First-principles data

Calculations on Si: silicon with 1 In and 2 Si added, in charge state +2, structure 2b7039 with PBEsol yield a net change in energy since the start of -1.42 eV.